Calculated properties

* As1 Ba1 Nb1 O6 (P312): SCAN mean electron effective mass 0.73 m_e
* Ag2 Bi1 Li1 (Fm-3m), in the unit cell of LiAg2Sb: GGA-PBEsol mean Fermi velocity 8.239 10⁵ m/s
* As1 B2 Sb1 (P-4m2): GGA-PBE volume 16.0 Å³/atom
* Cu1 Li2 Sb1 (F-43m), biaxial ε∥ = +2%, (001) plane: GGA-PBEsol volume 15.6 Å³/atom
* Bi1 Sb1 Te2 (P3m1), biaxial ε∥ = -1.2%, (0001) plane: PBE+D3(BJ) lattice constant a 4.311 Å, lattice constant c 23.91 Å, density 7.587 g/cm³, mean distance to the nearest neighbour 3.047 Å, shortest distance from Te to its first shell of neighbours 3.003 Å, longest distance from Te to its first shell of neighbours 3.410 Å
* Sn2PtS4Se2 (P3m1), at 1 GPa: PET-OMAD-S+D3(BJ) (machine-learned potential) volume 19.5 Å³/atom
* Mo4 S5 Se1 Te2 (P3m1), P = 3 GPa: PBE+D3(BJ) lattice constant a 3.216 Å, lattice constant c 24.30 Å, density 6.700 g/cm³, mean distance to the nearest neighbour 2.456 Å, shortest distance from Se to its first shell of neighbours 2.516 Å, longest distance from Se to its first shell of neighbours 2.516 Å
* Br6 K2 Pb1 Sn1 (P4/mmm), P = 1 GPa: GGA-PBE calculated band gap 0.82 eV
* Al1 Bi1 O4 (P3221): GGA-PBEsol (remark: without LO-TO splitting) highest zone-center phonon frequency 826 cm-1
* Mo2 Na2 O8 V1 (P-1): PBE+U volume 12.2 Å³/atom
* B20 PtAl (P213): r²SCAN lattice constant a 4.878 Å, density 12.71 g/cm³, mean distance to the nearest neighbour 2.604 Å, shortest distance from Pt to its first shell of neighbours 2.604 Å, longest distance from Pt to its first shell of neighbours 2.626 Å; vs observed: a = 4.864 Å (FeSi type (B20)), density 12.8 g/cm³ (X-ray)
* ordered Ge0.5Si2.5N4 (I-4): GGA-PBEsol (remark: doubtful) hole mass (harmonic mean over directions) 1.372 m_e
* Pb3S2Se (I4/mmm), +0.5% uniaxial strain along [001]: r²SCAN lattice constant a 4.274 Å, lattice constant c 18.21 Å, density 7.633 g/cm³, mean distance to the nearest neighbour 2.986 Å, shortest distance from Se to its first shell of neighbours 3.022 Å, longest distance from Se to its first shell of neighbours 3.096 Å
* MgZnAs2O7 (C2), C2 order with 33% unlike pairs: PBEsol+D3 hole mass (harmonic mean over directions) 3.431 m_e
* Cd4Ca4As3PCl4 (P-6m2), +1% biaxial strain in the (0001) plane: PET-OMAD-S (machine-learned potential) volume 27.9 Å³/atom
* Cu2 Ga1 O8 Sc3 (R-3m), biaxial ε∥ = +1.5%, (11-20) plane: GGA-PBE (remark: doubtful) density of states within about 0.4 eV of the Fermi level 0.499 states/eV per atom, spin polarisation near the Fermi level -77.94 %
* B20 iron monosilicide: GGA-PBEsol volume 10.7 Å³/atom
* boron nitride (BN), nanosheet, in-plane strain: +2.4%, biaxial: PET-OMat-S+D3(BJ) (machine-learned potential) energy relative to the unstrained cell 32.35 meV/atom, mean in-plane stress, positive in tension 7.530 N/m
* HfVSe4, sheet, +1% biaxial strain in its plane: GGA-PBEsol density of states within about 0.2 eV of the Fermi level 0.469 states/eV per atom, spin polarisation near the Fermi level 78.16 %, largest spin moment on one atom 1.177 μB, energy relative to the unstrained cell 1.664 meV/atom, mean in-plane stress, positive in tension 0.778 N/m
* ordered Mg0.5Zn0.5Cl2 (C2/m), +1.6% (100) biaxial strain, out-of-plane dimension fixed: PBE+D3(BJ) lowest optical phonon at the zone centre (negative if imaginary) 87.22 cm⁻¹
* rutile (titanium(IV) oxide): HSE06 calculated band gap 3.46 eV; vs observed: band gap 3.03 eV (rutile, bulk)
* Rh5 Sc1 (P6/mmm): LDA calculated band gap 0.00 eV
* Cu1 Gd1 Sn1 (P63mc), -1% strain applied along the [1-100] axis: GGA-PBE net magnetic moment 2.35 μB/atom
* Li2 N2 Sn1 (P-3m1), +1.5% [0001] uniaxial strain, lateral dimensions fixed: HSE06@PBE calculated band gap 3.00 eV
* Cr1 Mo1 O6 (P4/mbm): GGA-PBEsol volume 12.0 Å³/atom
* spinel cadmium thiochromite (Fd-3m): PW91 net magnetic moment 0.86 μB/atom; vs observed: saturation moment per atom 0.793 μB (spinel, single crystal, 4.2 K, vapor transport grown)
* Ba2TiPbO6 (Amm2), +0.75% biaxial strain in the (001) plane: LAK calculated band gap 0.89 eV
* ordered Sn0.2Si0.8C (R3m): PET-OMat-S (machine-learned potential) volume 11.6 Å³/atom
* Mo2 S7 Te1 V2 (P3m1), biaxial ε∥ = -2%, (0001) plane: PBE+D3(BJ) net magnetic moment 0.11 μB/atom
* cubic calcium titanium trioxide: TPSS calculated band gap 1.95 eV; vs observed: CaTiO3 (perovskite, Pnma): band gap 3.56 eV
* In5P2As2Sb (Imm2): GGA-PBE longest distance from P to its first shell of neighbours 2.625 Å
* ordered AlSb0.25As0.75 (P-43m): LDA+SOC bulk modulus 69 GPa